DFT results

r2SCAN meta-GGA run on monoclinic Ca6Te2Se3 in C2/m (remark: doubtful) finished: conduction-band effective mass = 0.63 m_e
optPBE-vdW run on triclinic Bi5SbO8S in P1 (remark: doubtful) finished: conduction-band effective mass = 0.46 m_e
SCAN run on rhombohedral InAsO3 in R3m finished: conduction-band effective mass = 0.48 m_e
vdW-DF3-opt2 run on monoclinic InGaY4N6 in Cm finished: conduction-band effective mass = 0.24 m_e
revTPSS run on hexagonal ordered Mg0.75Cd0.25O in P-6m2 finished: conduction-band effective mass = 0.27 m_e
r2SCAN meta-GGA run on tetragonal Rb2GeF4Br2 in I4/mmm finished: conduction-band effective mass = 0.62 m_e
WC run on monoclinic Sr2CaSnSe4 in P2/m (remark: doubtful) finished: conduction-band effective mass = 0.41 m_e
SOGGA run on tetragonal CaZnCl4 in I41/a finished: conduction-band effective mass = 0.40 m_e
DFT (PBEsol) run on trigonal CsZnSbBr6 in P312 (remark: doubtful) finished: conduction-band effective mass = 0.90 m_e
HSE06+D3(BJ) run on trigonal HfZr2SSe5 in P3m1 finished: conduction-band effective mass = 0.50 m_e
DFT-LDA run on tetragonal YGa2AlN4 in I-4 finished: conduction-band effective mass = 0.25 m_e
mBJ run on cubic KNaTa2O6 in Fm-3m (remark: doubtful) finished: conduction-band effective mass = 0.52 m_e
DFT (PBEsol) run on tetragonal Na2ZnSiTe4 in I-4 finished: conduction-band effective mass = 1.40 m_e
r2SCAN meta-GGA run on monoclinic SrCaSn3O8 in Cm finished: conduction-band effective mass = 0.37 m_e
MGGAC run on tetragonal PbMgSSe in P-4m2 finished: conduction-band effective mass = 0.49 m_e
DFT (PBEsol) run on In4AlP4Sb in Imm2 (remark: doubtful: the gap is so narrow that the bands may be inverted) finished: conduction-band effective mass = 0.05 m_e
mBEEF run on tetragonal Rb5NaO2Te in P4/mmm finished: conduction-band effective mass = 0.47 m_e
r2SCAN meta-GGA run on HfSn2S2Se4 in P3m1 finished: conduction-band effective mass = 0.43 m_e
DFT (PBEsol) run on tetragonal BaSrCa2As2O in I4mm finished: conduction-band effective mass = 0.19 m_e
DFT (PBEsol) run on tetragonal Rb2HgSiSe4 in I-42m (remark: doubtful) finished: conduction-band effective mass = 0.27 m_e
DFT (PBEsol) run on rhombohedral Rb3WO3F3 in R3 finished: conduction-band effective mass = 2.55 m_e
PBEsol+U run on tetragonal CaZn3Te4 in P-4m2 finished: conduction-band effective mass = 0.12 m_e
r2SCAN meta-GGA run on monoclinic CaGeTe2 in Pm (remark: doubtful) finished: conduction-band effective mass = 0.27 m_e
vdW-DF3-opt2 run on orthorhombic Sc2Se2Te in Immm (remark: doubtful) finished: conduction-band effective mass = 0.43 m_e
DFT-LDA run on rhombohedral Ba2AgP in R-3m finished: conduction-band effective mass = 0.25 m_e
SCAN+rVV10 run on rhombohedral barium hafnium sulfide in R-3c finished: conduction-band effective mass = 0.32 m_e
DFT (PBEsol) run on trigonal Ca3Mg2Cu2As4 in P-3m1 (remark: doubtful: the gap is so narrow that the bands may be inverted) finished: conduction-band effective mass = 0.39 m_e
DFT-LDA run on Ga2Al5P4As3 in R3m finished: conduction-band effective mass = 0.35 m_e
DFT-LDA run on monoclinic PbHg2S3 in Cc finished: conduction-band effective mass = 0.29 m_e
r2SCAN meta-GGA run on tetragonal YPbO2Cl in I4mm finished: conduction-band effective mass = 0.55 m_e
DFT (PBEsol) run on MgZnSc4O8 in R3m finished: conduction-band effective mass = 1.03 m_e
MGGAC run on tetragonal MgCdZn2Te4 in I-42m finished: conduction-band effective mass = 0.19 m_e